{"formula": "HfSeTe", "sg": "P-3m1", "case": "sheet, 5 layers", "xc": "rev-vdW-DF2", "cleavage energy [J/m²]": 0.36}
{"formula": "CaCuZnAl (11-20)", "sg": "No. 160", "case": "4.2 Å film", "xc": "r2SCAN", "density of states within about 0.2 eV of the Fermi level [states/eV per atom]": 0.657}
{"formula": "BaPd4B", "sg": "No. 62", "case": "Au_Pd (11-fold site), 1 in 16", "xc": "r2SCAN+SOC", "remark": "doubtful: it includes the strain energy of another functional's geometry", "substitution energy [eV]": 0.08}
{"formula": "anti-Th3P4-type Yb4As3", "case": "V_Yb[0], 28-atom cell, Yb-rich", "xc": "PBEsol", "defect formation energy [eV]": 4.02}